DFT results

1. iron indium sulfide Fe3In2S2 (R-3m, #166): HSE06 calculated bandgap 0.00 eV